First-principles data

Fe2Co3Ni3 (P-4m2)
functional: MEAM (force field)
lowest ω_opt(Γ) (< 0 if imaginary): 148.3 cm-1